First-principles data

formula & space group & system & functional & surface energy [J/m2] \\
\hline
B1 MgSe (311) surface & - & terminated by half a plane of Mg, with Se beneath & r²SCAN & 0.72 \\
InMoO4 (01-12) surface & P-3m1 & terminated by 2 O, with O beneath & r2SCAN+U & 0.40 \\
BaNi2Ge2 (010) surface & Pnma & terminated by half a plane of Ba, with Ge beneath & r²SCAN & 0.76 \\
MgFeAlO4 & P4122 & (110) surface, ending in half a plane of Mg over FeAlO3 & r2SCAN+U & 1.48 \\
C40 WAl2 (0001) surface & - & WAl2-terminated, with WAl2 beneath & r²SCAN & 1.99 \\
Ba2GaSbS5 & Pnma & (010) surface, ending in Ba over S & r2SCAN+rVV10 & 0.52 \\
CuAu-ordered GaAlN2 (001) surface & - & terminated by half a plane of Ga, with N beneath & r²SCAN & 3.36 \\
Rh2FeSb (001) surface & I4/mmm & terminated by half a plane of FeSb, with 2 Rh beneath & r²SCAN & 1.44 \\
Ba2Cu2CoO2S2 (101) surface & I4/mmm & terminated by half a plane of O, with Ba beneath & r²SCAN & 0.85 \\
MnP-type RhGe (001) surface & - & Ge-terminated, with Rh beneath & r²SCAN & 1.66 \\
KAu(SO4)2 (100) surface & C2/c & O-terminated, with S, O and O beneath & r²SCAN & 0.25 \\
ErNi2B2 (11-1) surface & C2/c & Er-terminated, with Ni beneath & r²SCAN & 1.90 \\
Pr3Ag4Sn4 & Immm & (100) surface, ending in Pr3Ag4Sn4 over Pr3Ag4Sn4 & r²SCAN & 1.19 \\
FeZn13 & C2/m & (100) surface, ending in Zn over 2 Zn & r²SCAN & 1.07 \\
CsCl-type YbCd (110) surface & - & YbCd-terminated, with YbCd beneath & r²SCAN & 0.84 \\
Nb5Ge (110) surface & Cmmm & terminated by half a plane of Ge, with Nb beneath & r²SCAN & 2.19 \\